First-principles data

Within r2SCAN, Re diffusion along the Σ5 (210)[001] symmetric tilt grain boundary in fcc Rh (remark: this method missed its lab check; not relaxed in its magnetic state) is found to have a segregation energy from its most stable site in bulk Rh (negative if bound) of -0.10 eV.
Within RPBE, N diffusion along the coherent interface of Rh(111) with Ru(0001) (matched at 1:1 surface cells, rotated by 0°, Ru strained by -0.6% and -0.6%) (remark: the same calculation in r2SCAN missed its lab check; an idealized interface) is found to have a segregation energy from its most stable site in bulk Rh (negative if bound) of -0.13 eV.
yttrium diffusion along the CSL heterointerface of Rh(111) and Al-terminated α-phase Al$_2$O$_3$(0001) (matched at 3:1 surface cells, rotated by 30°, Al2O3 strained by -2.2% and -2.2%) was studied in PBEsol (remark: the same calculation in r2SCAN missed its lab check; an idealized interface; the cell's two interfaces act on each other across the thin layer), where its segregation energy from its most stable site in bulk Rh (negative if bound) equals -1.94 eV.
Cu migration along the N-terminated Rh(111)/TiN(111) coincidence interface (matched at 16:13 surface cells, rotated by 13.9°, TiN strained by -0.4% and -0.4%) was studied in r2SCAN (remark: this method missed its lab check; an idealized interface), where its segregation energy from its most stable site in bulk Rh (negative if bound) equals -0.49 eV.